First-principles data

| crystal | system | method | remark | core-level Na 1s binding-energy shift (relative to interstitial Na at charge +1) [eV] |
|---|---|---|---|---|
| α-quartz SiO₂ | Sn incorporated on the Si sublattice neighboring Na at an interstitial site (Sn_Si–Naᵢ), charge +1, atom: Na with 6 O at 2.19 to 2.47 Å and 1 Si at 2.79 Å, part of the defect | HSE06 ΔSCF on r2SCAN geometries | such values missed their lab check, which had only other elements | -0.12 |